r²SCAN+rVV10 gives the reaction Ta-N + CH3OH → Ta-OCH3 + H-N of one molecule with one Ta-N bond in amorphous Ta3N5 (at one 2.09 Å bond picked as typical, with the attacked Ta bonded to 5 N, and the leaving N to 4 Ta at angles of 97°, 99° and 148° to the bond, in the product) (remark: a learned potential made the glass; other bonds change too; the molecule splits at another bond first; the attacked bond doesn't fully break) a distance of the departing nitrogen atom from the attacked tantalum atom of 2.24 angstrom, a distance between the attacked Ta and the O of the molecule of 2.03 angstrom, an O(molecule)–H(transferred) distance of 1.50 angstrom and an interatomic distance between the departing N and the migrating H of 1.07 angstrom.